Computed values

| Compound | Case | Theory | Remark | log10 of the first-order rate constant for desorption of the gaseous product in s⁻¹ at 250 °C |
|---|---|---|---|---|
| a-WO₃ with 4.1 OH/nm² (W native oxide model) | reaction O-H* + HfCl4 → O-HfCl3* + HCl at a full inhibitor layer of acetic acid (bound by AcOH + OH* → C2H3O2* + H2O; 3.4 per nm²), 1.46 nm² periodic slab, gas held at 10 Pa | transition-state theory on optB88-vdW//r²SCAN+rVV10 | not checked against measurements; one patch of a glass that a learned potential made; with estimated vibrations | 13.0 |